Computed values

- Hf(NH3)CpCl3 adsorbed on Hf/N-terminated HfN(100): rev-vdW-DF2 (remark: an adsorbate's ring lies on the surface, and has nearly left its metal) minimum bond length from adsorbed-species hafnium to surface nitrogen 2.22 Å, shortest hafnium-hafnium bond from adsorbate to surface 3.03 Å, minimum bond length from adsorbed-species carbon to surface hafnium 2.38 Å, minimum bond length from adsorbed-species chlorine to surface hafnium 2.60 Å, d_max(C-C) within the adsorbate 1.49 Å, intra-adsorbate Hf–C bond length 2.52 Å
- rocksalt BaO with 2 Ba replaced by Ca in a supercell of 16 formula units, one quasi-random cell, stress-free, space group Fmmm, pseudocubic axes a ≤ b ≤ c, single domain at 0 K and fixed strain: r²SCAN+rVV10 with PBEsol's Born charges and ε∞ (remark: not checked against measurements; functionals disagree on whether it's polar; its symmetry isn't settled) secant permittivity along c between ±1 MV/cm 93.0, induced polarization ΔPc (E ∥ c, 1 MV/cm) 8.15 μC/cm2, dielectric energy density at an applied field of 1 MV/cm in the c direction 2.10 J/cm³
- Mo(PhEt)2 adsorbed on Mo(111), PhEt: ethylbenzene: detailed balance with unit sticking on r²SCAN+rVV10//rev-vdW-DF2 (remark: the same calculation in rev-vdW-DF2 missed its lab check on binding energies; an adsorbate's ring lies on the surface, and has nearly left its metal; some starts fell apart, so it may be short-lived) log10 of the desorption rate constant in s⁻¹ at 200 °C -15.1, log10 of the desorption rate constant in s⁻¹ at 300 °C -9.3, log10 of the desorption rate constant in s⁻¹ at 400 °C -5.3
- reactant complex of the gas-phase addition WO2Cl2 + SiCl(CH3)3 → WO(Si(CH3)3(O))Cl3, in the singlet electronic state: r²SCAN-D4//ωB97X-D3(BJ) (remark: not checked against measurements) ΔH(298 K) relative to separated reactants -17.8 kJ/mol
- van der Waals heterostructure of monolayer WSe2 on polar monolayer In2S3 (α-In2Se3 structure), 2×2 overlayer on a (√3×√3)R30° polar substrate strained to fit, octahedral side up, substrate P↓ (away from WSe2): r²SCAN+rVV10 (remark: not checked against measurements; rough, as the gap is nearly or fully closed) electric potential of the vacuum above relative to the vacuum below -1.396 V
- gaseous Mn(OH)(CO)3, name: tricarbonyl(hydroxo)manganese: binary-encounter-Bethe (BEB) theory on G0W0 levels//ωB97X-D3(BJ) (remark: not checked against measurements) total ionization cross section at an incident electron energy of 10 eV 0.229 Å², total ionization cross section at an incident electron energy of 12 eV 0.649 Å², total ionization cross section at an incident electron energy of 15 eV 1.54 Å², total ionization cross section at an incident electron energy of 20 eV 4.03 Å², total ionization cross section at an incident electron energy of 30 eV 8.52 Å², total ionization cross section at an incident electron energy of 50 eV 12.9 Å²
- aluminium nitride, Ru_Al, charge 0, spin 1/2, about C1 symmetry, nucleus: Al with 4 N at 1.86 to 1.89 Å, 3.21 Å from the atom with the most spin: DD-PBE0 on HSE06 geometries ²⁷Al CQ -2.11 MHz, Voronoi spin population of the atom 0.015 electrons
- Ir(111) + 1/4 ML O (fcc hollows, 2×2), band of the antisymmetric deformation of CH3 bonded to C (mixed with the bend of CH bonded to two C and Ru; 2 modes per cell) at the reacting site after the step Ru(EtCp)2 → C14H17Ru* + H* (Ru(EtCp)2 dissociates at a C-H bond of an ethyl's CH3), in-plane cell area of 1.0 nm²: r²SCAN+rVV10 (remark: such values missed their lab check in r2SCAN+rVV10; the product may have lower forms) intensity-weighted average harmonic wavenumber 1477 cm^-1, harmonic frequency with H replaced by D 1067 cm^-1
- otherwise H-covered Si(110), band of the Si-H stretch of SiH bonded to three Si (4 modes per cell) beside the reacting site before the step GaCl3(g) → GaCl2* + Cl* (at two bonded surface atoms (bare Si and bare Si)), 1.3 nm² cell: r²SCAN+rVV10 intensity-weighted average harmonic wavenumber 2143 cm^-1, anharmonic vibrational frequency in the Morse approximation 2063 cm^-1, harmonic frequency with H replaced by D 1541 cm^-1
- amorphous SiO2 with a surface F coverage of 4.1 nm⁻², etch step (*O)SiF3 + ClF3(g) → *OClF2 + SiF4(g) (ClF3 breaking the last Si-O back bond; once the site has reacted with 2 HF), reaction site: Si, initial bonds to F: 1.56, 1.57 and 1.57 Å, to O: 1.60 Å, bond broken: 1.60 Å, cell area: 1.45 nm²: HSE06-D3(BJ)//r²SCAN+rVV10 with a ωB97M-V cluster correction (remark: r2SCAN+rVV10 missed its lab check on barriers; a lower path may exist; one patch of a glass that a learned potential made; one site of one small amorphous model; the surface is metastable, as it has a lower form) activation barrier relative to the adsorbed reactants 1.36 eV, transition-state energy relative to the separated reactants 1.03 eV, E(TS) − E(adsorbed products) 0.89 eV
- Cd(C3H2O4)2(H2O)3²⁻ (aq), octahedral, singlet, ligand bound by 3 carboxyl O; ligand, in any protonation state: malonate: ωB97M-V/SMD//B3LYP-D4 with no outer waters minimum Wiberg bond order between Cd and a carboxyl O of the ligand 0.12, max WBI(Cd–O_carboxyl) 0.13, minimum cadmium–water Wiberg bond index 0.08, max. WBI(Cd–OH2) 0.10
- bare Cu(100), Mg atom (in C5H5Mg; bonded to 5 C, and to 4 Cu of the surface) of reacted MgCp2 (split into C5H5Mg (on Cu) and C5H5 (on Cu)), coverage 0.99 per nm²: r²SCAN ΔSCF on r²SCAN+rVV10 geometries (remark: its lab check passed, but had no case like this; its calibration, in a metal, may not carry over; other products may be lower) Mg 2p3/2 core-level binding energy (CLBE, Fermi-level reference, aligned to one measured peak) 49.86 eV
- Si0.5Ge0.5(100)-(2×1), with one Cl on each dimer atom, after adsorbing 6.5 O per nm², reaction 1/2 O2(g) → O(surface), 1.23 nm² cell: HSE06//r²SCAN+rVV10 (remark: r2SCAN+rVV10 missed its lab check on metals; a rebuilt layer, which a real surface needn't reach; one random arrangement of the alloy) avg. reaction energy, initial coverage 3.3 nm⁻², final coverage as stated -4.25 eV
- isolated W_ad on Pt(111) (biaxial tension, ε = 3%): RPBE (remark: not checked against measurements; the adatom is metastable, as it's lower once it enters or rearranges the surface) lowest hopping diffusion barrier 0.534 eV
- hydroxylated monoclinic ZrO2(-111), with 4.5 bridging OH per nm², band of the Hf-Cl stretch of Cl bonded to Hf (mixed with the antisymmetric Zr-O stretch of O bonded to Hf and two Zr; one mode per cell) at the reacting site after the step O-H* + HfCl4 → O-HfCl3* + HCl, 1.3 nm² cell: rev-vdW-DF2 (remark: the product may have lower forms) avg. bond length (stretching bonds) 2.384 Å
- (001)-oriented monoclinic HfO2 on amorphous SiO2, added Al atom (bonded to 5 O at 1.77 to 2.00 Å; 1.0 Å into the monoclinic HfO2 from the interface) at an O vacancy with 2 Al in place of 2 Hf beside it (charge +2; 1.2 Å into the monoclinic HfO2 from the interface) in a stack: HSE06 ΔSCF (remark: atoms' shifts narrowly missed their lab check; one small model of the interface; atoms move off their sites) core-level Al 2p binding energy (from the valence band maximum of monoclinic HfO2, calibrated to one measured line) 72.90 eV
- gaseous Te(SiH3), name: (silyl)tellurium: binary-encounter-Bethe (BEB) theory on G0W0 levels//ωB97X-D3(BJ) (remark: this method missed its lab check) total electron ionization (EI) cross-section maximum 10.6 Å²
- borosilicate glass with four B to 15 Si (modelled as Si30B8O72), reaction B-O + H2 → B-H + H-O of one molecule with one B-O bond, at one 1.37 Å bond picked for a low transition state, with the attacked B bonded to 3 O, and the leaving O to 1 B and 1 Si at an angle of 124° to the bond: rev-vdW-DF2 on r²SCAN+rVV10 geometries (remark: the same calculation in r2SCAN+rVV10 missed its lab check on reaction energies; the glass is a bond-switching model) ΔrE relative to the infinitely separated molecule and glass, negative if exoergic 0.71 eV
- PH3 adsorbed on the clean GaP(110) surface, molecularly adsorbed at 0.80 per nm²: ωB97M-V//r²SCAN+rVV10 (remark: the same calculation in r2SCAN+rVV10 missed its lab check) Ead (negative values indicate attraction to the surface) -0.83 eV
- CF2 on GaN(10-10) with every surface Ga bonded to one F and every surface N bonded to one H, coverage 1.01 per nm², reacted: CF3 (with F from the surface, on Ga): r²SCAN+rVV10 (remark: not checked against measurements; other products may be lower) ΔE_ads, reactive, from the gas phase (exothermic < 0) -1.49 eV
- HfO2 (Pca21), C on O's site next to Ti on Hf's site, charge +1, spin 1/2, on the O site with 3 Hf at a mean 2.10 Å, about C1 symmetry, nucleus: Ti with 6 O at 1.92 to 2.20 Å and 1 C at 1.94 Å, part of the defect, 1.94 Å from the atom with the most spin: r²SCAN on HSE06 geometries (remark: not checked against measurements; this charge is never the stable one; the electron may be partly the host's own) ⁴⁷Ti quadrupolar coupling constant -54.5 MHz
- OsAl (Pm-3m), Sn on Al's site, rich limits set by the pure elements or spontaneous vacancies, ignoring other compounds: optB86b-vdW on r²SCAN geometries (remark: not checked against measurements) heat of solution of bulk tin at the Os-rich limit 1.19 eV, heat of solution of bulk tin at the Al-rich limit 1.93 eV
- ordered Hf0.5Zr0.5O2 (Pc), C_O-Ta_Hf, polar orthorhombic phase, Hf and Zr in alternate (001) planes, charge 0, spin 1/2, on the O site with 2 Hf and 1 Zr at a mean 2.11 Å, about C1 symmetry, nucleus: Hf with 6 O at 2.05 to 2.25 Å and 1 C at 2.23 Å, 2.23 Å from the atom with the most spin: PBEsol on HSE06 geometries (remark: this charge is never the stable one) Voronoi spin population of the atom 0.006 electrons
- amorphous SiO2 with an orthorhombic Hf0.5Zr0.5O2(100) overlayer, Zr atom (bonded to 7 O at 1.99 to 2.70 Å; 6.2 Å from the defect's centre; 1.3 Å into the orthorhombic Hf0.5Zr0.5O2 from the interface) at interstitial H (charge +1; 2.1 Å into the amorphous SiO2 from the interface) in a stack: HSE06 ΔSCF (remark: atoms' shifts narrowly missed their lab check; one small model of the interface; the alloy is an ordered stand-in) ΔEB(Zr 3d) relative to the same atom in the defect-free system 0.27 eV